{"formula": "C solute at the Σ9 (114)[1-10] STGB in fcc Rh", "case": "interstitial, 3.26 solute atoms per nm²", "xc": "r2SCAN", "minimum C–Rh separation [angstrom]": 2.02, "net atomic charge of the C solute from Bader analysis [e]": -0.56, "increase in normal expansion over the pure, solute-free grain boundary [angstrom]": 0.16}